Calculated properties

Compound	System	Theory	Remark	Result
Ru(0001)-(1×1)-H with H in all fcc hollows	Hf atom (in C11H24HfN3, which has no bond to the surface; bonded to 3 N and 5 C) of reacted HfCp(NMe2)3 (turned into C11H24HfN3 (with H from the slab, with no bond to the surface)), coverage 0.99 per nm²	r2SCAN ΔSCF on r2SCAN+rVV10 geometries	its lab check passed, but had no case like this; its calibration, in a metal, may not carry over; other products may be lower; the hole is probably overscreened in this small cell; a charge-transfer final state, so the main line may lie higher; less sure for a transition metal in a compound	Hf 4f7/2 core-electron binding energy (CEBE) from EF on a scale anchored to one measured line 16.58 eV
hydroxylated (-111) surface of monoclinic HfO2 with 2.3 terminal and 2.3 bridging OH groups per nm²	Hf atom (in C4H11HfN2; bonded to 2 N and C, and to 2 O of the surface) of the adsorbed product of the step O-Hf(NMe2)3* → O-Hf(NMe2)(NMeCH2)* + HNMe2 (earlier: Hf(NMe2)4 binds at O-H and loses NMe2 as HNMe2), coverage 0.76 per nm²	r2SCAN ΔSCF on r2SCAN+rVV10 geometries	its lab check passed, but had no case like this; its calibration, in a metal, may not carry over; the product may have lower forms; less sure for a transition metal in a compound	binding energy Eb of the hafnium 4f7/2 level with respect to the vacuum level of the surface without adsorbates (calibrated to one measured line) 20.46 eV
α-cristobalite SiO2(101) surface with 4.9 single silanol groups per nm²	Hf atom (in C2H7HfO3; bonded to 3 O, and to 2 O of the surface) of the adsorbed product of the step O-Hf(OMe)3* + H2O → O-Hf(OH)(OMe)2* + MeOH (earlier: Hf(OMe)4 monomer binds at O-H and loses OMe as MeOH), coverage 0.61 per nm²	PBEsol ΔSCF on r2SCAN+rVV10 geometries	its lab check passed, but had no case like this; its calibration, in a metal, may not carry over; the product may have lower forms; less sure for a transition metal in a compound	binding energy Eb of the hafnium 4f7/2 level with respect to the vacuum level of the surface without adsorbates (calibrated to one measured line) 22.04 eV